{"formula": "(101) Mn5VNb4 surface", "sg": "#123", "case": "8.8-Å-thick slab", "xc": "MACE-MPA-0 (machine-learned potential)", "γ_surf [J/m2]": 2.55}
{"formula": "(11-20) ordered Ga0.5Al0.5P surface", "sg": "#166", "case": "3.8-Å-thick slab", "xc": "DFT-LDA", "remark": "doubtful: it includes the strain energy of another functional's geometry", "γ_surf [J/m2]": 0.93}
{"formula": "(001) PdSrSi surface", "sg": "#198", "case": "13.0-Å-thick slab", "xc": "PET-OMat-S (machine-learned potential)", "γ_surf [J/m2]": 0.85}
{"formula": "(110) FeCr4Nb5 surface", "sg": "#123", "case": "4.3-Å-thick slab", "xc": "r²SCAN+rVV10", "remark": "doubtful: it includes the strain energy of another functional's geometry", "γ_surf [J/m2]": 2.54}
{"formula": "BaRh4Sn6", "sg": "I-42m", "case": "(001) surface, 14.4 Å film", "xc": "HSE12s", "remark": "doubtful: it includes the strain energy of another functional's geometry", "γ_surf [J/m2]": 1.02}
{"formula": "(100) BiAgBaS3 surface", "sg": "#11", "case": "8.2-Å-thick slab", "xc": "r²SCAN+D3(BJ)-ATM", "γ_surf [J/m2]": 0.59}
{"formula": "(100) HgK2GeSe4 surface", "sg": "#121", "case": "4.0-Å-thick slab", "xc": "BLYP", "remark": "doubtful: it includes the strain energy of another functional's geometry", "γ_surf [J/m2]": 0.17}
{"formula": "(10-10) Al3AgLa3Ge2 surface", "sg": "#189", "case": "6.3-Å-thick slab", "xc": "HSE06 hybrid DFT", "remark": "doubtful: it includes the strain energy of another functional's geometry", "γ_surf [J/m2]": 0.96}
{"formula": "(010) Pt2B surface", "sg": "#70", "case": "6.4-Å-thick slab", "xc": "PET-MAD-S 1.6 (machine-learned potential)", "γ_surf [J/m2]": 1.64}
{"formula": "(010) Sc4AsTe4 surface", "sg": "#12", "case": "4.0-Å-thick slab", "xc": "r2SCAN meta-GGA", "γ_surf [J/m2]": 0.64}
{"formula": "ZrNi2Cu", "sg": "I4/mmm", "case": "(100) surface, 7.6 Å film", "xc": "BEEF-vdW", "remark": "doubtful: it includes the strain energy of another functional's geometry", "γ_surf [J/m2]": 1.93}
{"formula": "(100) HfNi2Ge2 surface", "sg": "#129", "case": "7.5-Å-thick slab", "xc": "SevenNet-0 (machine-learned potential)", "γ_surf [J/m2]": 1.12}